- gas-phase reaction BCl2(iPr-amd) → BCl2 + iPr-amd, iPr-amd: N,N'-diisopropylacetamidinato: PBE0-D3(BJ) shortest B-N distance to the leaving ligand in the reactant 1.570 Å, longest B-N distance to the leaving ligand in the reactant 1.573 Å, total Wiberg-Mayer bond order to the leaving ligand 1.53, Bader charge on the leaving ligand in the reactant -0.67 e, electronic dissociation energy to unrelaxed fragments 658 kJ/mol